Computed values

Compound & System & Theory & Remark & Change in adsorption energy from the clean surface (positive if weaker) [eV] \\
\hline
Ni(CH$_2$CHCH$_2$)$_2$* on Ni/Si-terminated NiSi(111) precovered with 7.8 Ni*/nm² & periodic surface cell of 1.16 square nanometres & r2SCAN+rVV10//rev-vdW-DF2 & the same calculation in rev-vdW-DF2 missed its lab check on clean surfaces; an adsorbed state may be short-lived; it binds differently on the clean surface & -0.99 \\
Ir(MeCp)(chd) adsorbed on Ir(211) precovered with 7.7 CO per nm² & 1.82 nm² cell, chd: 1,3-cyclohexadiene & optB88-vdW//rev-vdW-DF2 & the same calculation in rev-vdW-DF2 missed its lab check on clean surfaces; an adsorbate's ring lies on the surface, and has nearly left its metal; an adsorbed state may be short-lived & 3.17 \\